compound, space group, functional, result
Co3Se8, R-3, r2SCAN meta-GGA, principal EFG component Vzz at the Co site 2.85 ×10²¹ V/m²; (Vxx − Vyy)/Vzz at the Co site 0.95; Co quadrupolar coupling constant CQ (absolute value) 29.0 MHz; highest nuclear quadrupole resonance frequency of cobalt 5.61 MHz
Co5Ni4, #139, r2SCAN meta-GGA, principal EFG component Vzz at the Ni site -0.35 ×10²¹ V/m²; (Vxx − Vyy)/Vzz at the Ni site 0.98; Ni quadrupolar coupling constant CQ (absolute value) 1.36 MHz; highest nuclear quadrupole resonance frequency of nickel 0.781 MHz
Fr6RaCl8, Fm-3m, r²SCAN+rVV10, principal EFG component Vzz at the Fr site 7.03 ×10²¹ V/m²; (Vxx − Vyy)/Vzz at the Fr site 0.82; principal EFG component Vzz at the Ra site 0.00 ×10²¹ V/m²
HfGe(BO3)2, #148, r2SCAN meta-GGA, principal EFG component Vzz at the O site -5.78 ×10²¹ V/m²; (Vxx − Vyy)/Vzz at the O site 0.78; O quadrupolar coupling constant CQ (absolute value) 3.58 MHz; highest nuclear quadrupole resonance frequency of oxygen 0.982 MHz
TaBO4, I41/amd, r2SCAN meta-GGA, principal EFG component Vzz at the Ta site -4.16 ×10²¹ V/m²; (Vxx − Vyy)/Vzz at the Ta site 0.00; Ta quadrupolar coupling constant CQ (absolute value) 319 MHz; highest nuclear quadrupole resonance frequency of tantalum 68.4 MHz; principal EFG component Vzz at the B site -0.053 ×10²¹ V/m²; (Vxx − Vyy)/Vzz at the B site 0.00
Ba3Mg, #63, r2SCAN meta-GGA, principal EFG component Vzz at the Mg site 0.30 ×10²¹ V/m²; (Vxx − Vyy)/Vzz at the Mg site 0.69; Mg quadrupolar coupling constant CQ (absolute value) 1.42 MHz; highest nuclear quadrupole resonance frequency of magnesium 0.396 MHz
C6H6NO8PrS, P-1, r²SCAN+rVV10, principal EFG component Vzz at the N site 4.10 ×10²¹ V/m²; (Vxx − Vyy)/Vzz at the N site 0.05; N quadrupolar coupling constant CQ (absolute value) 2.03 MHz; highest nuclear quadrupole resonance frequency of nitrogen 1.54 MHz; principal EFG component Vzz at the S site -2.05 ×10²¹ V/m²; (Vxx − Vyy)/Vzz at the S site 0.86
Sr2LaCu9, #166, r2SCAN meta-GGA, principal EFG component Vzz at the Sr site -2.16 ×10²¹ V/m²; (Vxx − Vyy)/Vzz at the Sr site 0.00; Sr quadrupolar coupling constant CQ (absolute value) 15.9 MHz; highest nuclear quadrupole resonance frequency of strontium 2.66 MHz; principal EFG component Vzz at the La site 14.7 ×10²¹ V/m²; (Vxx − Vyy)/Vzz at the La site 0.00
BaAu4Al8Ge, #99, r2SCAN meta-GGA, principal EFG component Vzz at the Ba site 7.89 ×10²¹ V/m²; (Vxx − Vyy)/Vzz at the Ba site 0.00; Ba quadrupolar coupling constant CQ (absolute value) 45.0 MHz; highest nuclear quadrupole resonance frequency of barium 22.5 MHz; principal EFG component Vzz at the Ge site 0.80 ×10²¹ V/m²; (Vxx − Vyy)/Vzz at the Ge site 0.00
YPd2Si, #62, r2SCAN meta-GGA, principal EFG component Vzz at the Si site 1.85 ×10²¹ V/m²; (Vxx − Vyy)/Vzz at the Si site 0.78
La6PdZn2, #189, r2SCAN meta-GGA, principal EFG component Vzz at the Pd site 11.4 ×10²¹ V/m²; (Vxx − Vyy)/Vzz at the Pd site 0.00; Pd quadrupolar coupling constant CQ (absolute value) 182 MHz; highest nuclear quadrupole resonance frequency of palladium 54.5 MHz; principal EFG component Vzz at the Zn site 3.90 ×10²¹ V/m²; (Vxx − Vyy)/Vzz at the Zn site 0.00
InSnBi2, #123, r²SCAN+rVV10, principal EFG component Vzz at the In site -0.21 ×10²¹ V/m²; (Vxx − Vyy)/Vzz at the In site 0.00; In quadrupolar coupling constant CQ (absolute value) 4.01 MHz; highest nuclear quadrupole resonance frequency of indium 0.668 MHz; principal EFG component Vzz at the Sn site -1.10 ×10²¹ V/m²; (Vxx − Vyy)/Vzz at the Sn site 0.00
CsZnGaF6, #74, r2SCAN meta-GGA, principal EFG component Vzz at the Cs site -0.67 ×10²¹ V/m²; (Vxx − Vyy)/Vzz at the Cs site 0.08; Cs quadrupolar coupling constant CQ (absolute value) 0.056 MHz; highest nuclear quadrupole resonance frequency of cesium 0.012 MHz; principal EFG component Vzz at the Zn site -3.92 ×10²¹ V/m²; (Vxx − Vyy)/Vzz at the Zn site 0.22
BaFeCr2O8, C2/m, r²SCAN+U, principal EFG component Vzz at the Ba site -16.2 ×10²¹ V/m²; (Vxx − Vyy)/Vzz at the Ba site 0.05; Ba quadrupolar coupling constant CQ (absolute value) 92.4 MHz; highest nuclear quadrupole resonance frequency of barium 46.2 MHz; principal EFG component Vzz at the Fe site 16.6 ×10²¹ V/m²; (Vxx − Vyy)/Vzz at the Fe site 0.11
LiCo6Ge6, P6/mmm, r2SCAN meta-GGA, principal EFG component Vzz at the Li site -0.02 ×10²¹ V/m²; principal EFG component Vzz at the Co site 3.14 ×10²¹ V/m²; (Vxx − Vyy)/Vzz at the Co site 0.36; Co quadrupolar coupling constant CQ (absolute value) 31.9 MHz; highest nuclear quadrupole resonance frequency of cobalt 6.74 MHz
hexagonal Na3Sb, P63/mmc, r²SCAN+rVV10, principal EFG component Vzz at the Sb site 2.89 ×10²¹ V/m²; (Vxx − Vyy)/Vzz at the Sb site 0.00; Sb quadrupolar coupling constant CQ (absolute value) 38.0 MHz; highest nuclear quadrupole resonance frequency of antimony 11.4 MHz